DFT results

Sc4GaN5 (space group I4/m) was studied in DFT-r2SCAN (remark: doubtful), where its electron effective mass equals 0.37 m_e. Within DFT-HSE06, PbSiS₄ (space group I4̄) is found to have an electron effective mass of 0.85 m_e. the Zr-Zn-Co-Al compound ZrZnCoAl (space group F4̄3m) was studied in HISS, where its electron effective mass equals 1.15 m_e. Ba₂CaSbBr₂Cl (space group P4/mmm) was studied in HISS, where its electron effective mass equals 0.42 m_e. Within DFT-PBEsol, BaLuO6Br (space group P312) is found to have an electron effective mass of 0.63 m_e. Within DFT-PBEsol, the zinc nickel vanadium oxide Zn₅NiV₄O₁₆ (space group C2/m) (remark: doubtful) is found to have an electron effective mass of 4.24 m_e. Within TASK, PbHg2MgTe4 (space group I-4) (remark: doubtful) is found to have an electron effective mass of 0.57 m_e. Within DFT-r2SCAN, CdGeIn₄O₈ (space group R3m) is found to have an electron effective mass of 0.90 m_e.